DFT results

Q: What does PBE give for NbK3O8 (#121) (remark: doubtful)?
A: The hole mass (harmonic mean over directions) is 4.176 m_e.

Task: estimate the r2SCAN result for CuNa2F4 (#14) (remark: doubtful).
Answer: hole mass (harmonic mean over directions) 7.474 m_e

Q: What does PBE give for BaPbZr2O6 (Pmm2) (+2% biaxial strain in the (001) plane) (remark: doubtful)?
A: The hole mass (harmonic mean over directions) is 1.696 m_e.

Task: estimate the PBE result for NbLi2PO6 (#146) (remark: doubtful).
Answer: hole mass (harmonic mean over directions) 2.995 m_e